DFT results

Within r2SCAN, Au8In3Sn [Cm] is found to have a formation energy of -0.1 eV per atom.

Mn2Fe5Al [R-3m] was studied in r2SCAN, where its density equals 6.87 g/cm³, its energy above competing phases equals 148 meV/atom, its cohesive energy equals 4.13 eV/atom and its states at Fermi level equals 0.80 per eV per atom.

Sc2Co3Ru [P63/mmc] was studied in r2SCAN, where its density equals 7.10 g/cm³, its energy above competing phases equals 6 meV/atom, its cohesive energy equals 5.07 eV/atom and its states at Fermi level equals 0.81 per eV per atom.

Ti(CO3)2 [P21/c] was studied in HSEsol, where its formation energy equals -2.0 eV per atom.

Within r2SCAN+rVV10, a neutral In vacancy in In2TeSe2 [I41md] (In-rich) is found to have a formation energy of 3.1 eV.

Within r2SCAN, the (100) surface of TmN [Fm-3m] (remark: 4f levels left out) is found to have an ionization energy of 3.4 eV.

Within HSEsol, In15AlTe8S16 [Cm] is found to have a magnetic moment of 0.0 μB per atom.

Within r2SCAN+U, Ba5Co4MnO14(100) [P21] is found to have an ionization energy of 4.0 eV.